{"formula": "Co1 O3 Ru1", "sg": "R-3, rhombohedral", "xc": "GGA-PBEsol", "energy of formation [eV/atom]": -1.0}
{"formula": "Cd2 S1 Se2 Sn1", "sg": "P-3m1, trigonal", "xc": "LDA", "density of states within about 0.2 eV of the Fermi level [states/eV per atom]": 0.122}
{"formula": "Ag2InAlSSe3", "sg": "P1", "xc": "HSE", "onset of strong absorption (10 per μm) [eV]": 3.187, "reflectance at 589 nm [%]": 21.11, "refractive index at 589 nm": 2.692, "extinction coefficient at 589 nm": 0.138, "refractive index at 193 nm": 2.353, "extinction coefficient at 193 nm": 1.411}
{"formula": "Ca1 In2 Pd4 Sn1", "sg": "R-3m, rhombohedral", "xc": "GGA-PBEsol", "volume [Å³/atom]": 18}